Calculated properties

[GFN1-xTB (tight binding)] Ti8C5 (R-3m), +1.5% biaxial strain in the (0001) plane: atomic volume = 12.0 Å³ per atom
[GGA-PBEsol] Mg2YTaO6 (magnesium yttrium tantalum oxide) (P4/mmm): atomic volume = 13.8 Å³ per atom